Simulation summary

| compound | case | method | remark | conduction band edge of GaSe-type GaTe relative to the vacuum below the polar layer [eV] |
|---|---|---|---|---|
| heterostructure of GaSe-type monolayer GaTe on polar monolayer α-In2Se3 | 1×1 on 1×1 cells, the polar layer strained to fit, the polar layer's dipole towards GaSe-type GaTe, which lies on its fourfold side | rev-vdW-DF2 with spin-orbit coupling | not checked against measurements | -5.427 |